DFT results

HSE06 gives a N_O center (4-fold site) in orthorhombic PtCa2O4 (Cmmm) (site fraction 1/16) a lattice constant a of 6.798 Å, a lattice constant b of 9.235 Å, a lattice constant c of 3.212 Å, a mean distance from the doped site to its 2 nearest neighbours of 1.978 Å and a change in volume per atom of 0.301 %.
PBEsol gives tetragonal Ni3Pt3Fe4Mn2 (P4mm) a lattice constant a of 2.655 Å and a lattice constant c of 21.16 Å.
r²SCAN+D3(BJ) gives monoclinic Mo3Nb2S7Se3 (Cm) a lattice constant a of 12.48 Å, a lattice constant b of 3.277 Å and a lattice constant c of 14.64 Å.
r2SCAN predicts that a Li_Mg center in tetragonal InNi2Mg (P4/mmm) (site fraction 1/8) has a lattice constant a of 4.157 Å, a lattice constant c of 3.297 Å, a mean distance from the doped site to its 8 nearest neighbours of 2.642 Å and a change in volume per atom of -0.879 %.
r2SCAN predicts that tetragonal Rh4Mo (I4/m) has a lattice constant a of 6.045 Å, a lattice constant c of 3.835 Å, a density of 12.03 g/cm³, a mean distance to the nearest neighbour of 2.674 Å and a shortest distance between two atoms of 2.670 Å.
rev-vdW-DF2 gives Ag2TeCl6 (R-3) a lattice constant a of 6.808 Å, a lattice constant c of 17.09 Å, a density of 4.037 g/cm³, a mean distance to the nearest neighbour of 2.606 Å and a mean spacing of the layers of 5.698 Å.
HSE06 gives orthorhombic Ga2NP (Pmc2_1) a lattice constant a of 3.512 Å, a lattice constant b of 6.101 Å, a lattice constant c of 5.757 Å, a density of 4.966 g/cm³, a mean distance to the nearest neighbour of 2.071 Å and a shortest distance between two atoms of 1.973 Å.
r2SCAN predicts that F substituting for O (next to 3 Na, 2 Ni and 1 Pb) in Na2NiPbO4 (P2/m) (25% F) has a lattice constant a of 5.397 Å, a lattice constant b of 3.629 Å, a lattice constant c of 5.577 Å, a mean distance from the doped site to its 6 nearest neighbours of 2.495 Å and a change in volume per atom of 12.21 %.